compound & symmetry & theory & result \\
\hline
orthorhombic La$_2$Pd$_3$Au & Fmmm & r2SCAN meta-GGA & reflectance (450 nm) 50 %; reflectance (550 nm) 46 %; reflectance (633 nm) 45 %; reflectance (650 nm) 45 % \\
tetragonal SrFe$_4$Ge$_6$ & I$\bar{4}$2m & r2SCAN meta-GGA & largest spin moment within a sphere 1.96 μB; best other order less best altermagnet -38 meV per magnetic atom \\
Yb2CuWO6 & C2/m & r²SCAN+U & formation energy -2.6 eV/atom \\
rhombohedral Li$_3$CeS$_3$ & R$\bar{3}$ & r2SCAN meta-GGA & theoretical band gap 0.9 eV \\
Tl3USe3 & P21/m & r²SCAN+rVV10 & volume 32 Å³/atom \\
tetragonal RbKGeI$_4$ & I4mm & r²SCAN+rVV10 shifted to the HSE06 gap & refractive index at 589 nm (across c) 3.08; refractive index at 589 nm (along c) 2.29 \\
monoclinic SrCaGaGeN & P2$_1$/m & GW (G0W0 from HSE06) & theoretical band gap 0.8 eV \\
tetragonal Hf$_2$Al$_3$ & P4/m & r2SCAN meta-GGA & resistivity times mean free path along worst axis 17.8 ×10⁻¹⁶ Ω m² \\